Calculated properties

At the AMSET (on HSE06's bands) level, the cesium bismuth sulfide CsBi₅S₈ (#12) shows a photodiode electron mobility μn of 35.8 cm² V⁻¹ s⁻¹ and a hole mobility in the photodiode of 8.3 cm² V⁻¹ s⁻¹.
According to AMSET (on r²SCAN's bands), Ag₂AsS₂ (#7) has a photodiode electron mobility μn of 27.9 cm² V⁻¹ s⁻¹ and a hole mobility in the photodiode of 7.5 cm² V⁻¹ s⁻¹.